Simulation summary

orthorhombic Dy₂B₄C [Immm] by r2SCAN meta-GGA => energy width ΔE of the hyperbolic window 0.00 eV, mean imaginary part of the interband dielectric function from 800 to 2500 nm 19
tetragonal Hf₃Ag₅ [P4/mmm] by r2SCAN meta-GGA => energy width ΔE of the hyperbolic window 0.00 eV, mean imaginary part of the interband dielectric function from 800 to 2500 nm 48